Calculated properties

compound	space group	system	observed	functional	remark	result
orthorhombic Mo1 Si6 W2	Fmmm	(010) slab, 7.9 Å thick layer	-	r2SCAN	doubtful: it includes the strain energy of another functional's geometry	surface energy σ 2.5 J/m^2
cubic Mn1 Zn1	Pm-3m	(110) slab, 6.2 Å thick layer	-	PBEsol	-	surface energy σ 1.9 J/m^2
Hf4Nb2C3N3	Pm	neutral N vacancy (site 1 of 3), 24-atom cell	-	PBE	-	density of electronic states g(E) within roughly 0.4 eV on either side of the Fermi level 0.285 states/eV per atom
hexagonal Fe1 Te2 Zr6	P-62m	-	-	LAK	-	density of electronic states g(E) within roughly 0.4 eV on either side of the Fermi level 0.779 states/eV per atom
Cu3Au-type NiPt₃	-	-	-	PBE	doubtful: the average over energy may be far from the value at the Fermi level itself, and can even change the other way	density of electronic states g(E) within roughly 0.4 eV on either side of the Fermi level 1.486 states/eV per atom
HfTiVMoO8	P2	-	-	r2SCAN	doubtful: it includes the strain energy of another functional's geometry	ΔEf -2.9 eV/atom
roquesite (CuInS₂)	-	(110) slab, 9.7 Å thick layer	CuInS2 (chalcopyrite, I-42d): electron affinity = 4.04 eV	PBEsol	-	electron affinity (EA) 4.5 eV
orthorhombic Al5 As2 P2 Sb1	Imm2	(010) slab, 4.0 Å thick layer	-	LAK	doubtful: it includes the strain energy of another functional's geometry	surface energy σ 0.7 J/m^2
monoclinic Hf1 O5 W1	Pm	nitrogen substitutional on oxygen (NO) (site 4 of 5), 5% N doping	-	PBEsol	-	density of electronic states g(E) within roughly 0.4 eV on either side of the Fermi level 0.133 states/eV per atom
tetragonal Ge2 Si1 Sn1	P-4m2	-	-	LDA	-	V/N 24 Å3/atom
cubic In1 Sb1	Pa-3	-	-	PBEsol	-	density of electronic states g(E) within roughly 0.4 eV on either side of the Fermi level 0.187 states/eV per atom
defect chalcopyrite CdGa₂Se₄	I-4	neutral missing cadmium atom (VCd), 35-atom supercell, elemental reference states	-	PBEsol	-	ΔEf 3.1 eV
rhombohedral S1 Te1 W1	R3m	-	-	HSEsol	-	calculated E_gap 0.9 eV
MnP-type NiGe	-	(100) slab, 5.3 Å thick layer	-	PBEsol	-	E_vac − EF 4.5 eV
orthorhombic Cu1 O2 Zn1	Pmma	-	-	PET-MAD-S 1.6 (machine-learned potential)	doubtful: it relaxed to a cell whose proportions differ from the given one's by over 8%	V/N 12 Å3/atom
Ru	-	(0001) film, about 13 Å thick, with Fe for the outermost Ru	-	PBEsol	doubtful	avg. NN distance rNN 2.575 angstrom; substituent–host NN distance in the slab 2.552 angstrom